Simulation summary

The removal of one surface atom as H2O(g) on HF adsorbed at 1.1 nm⁻² on hydroxylated bixbyite In₂O₃(111) bearing 3.4 bridge-bonded OH per nm² (1.78 nm^2 surface supercell) was studied in HSE06//r²SCAN+rVV10 (remark: not checked against measurements; a rebuilt layer, which a real surface needn't reach; an upper bound), where its energy of removal at the most favourable site found, using surface ligands where any are needed equals 1.15 eV.